## Sr$_3$AuPO$_2$ in #25
r2SCAN results
ΔE$_f$: -2.04 eV atom⁻¹

## GeTaN$_3$ in #9
r2SCAN results
ΔE$_f$: -0.51 eV atom⁻¹

## MgFeAg$_2$ in #51
r2SCAN results
ΔE$_f$: -0.07 eV atom⁻¹

## Ag$_3$B$_7$O$_{13}$Cl in #219
r2SCAN results
ΔE$_f$: -1.95 eV atom⁻¹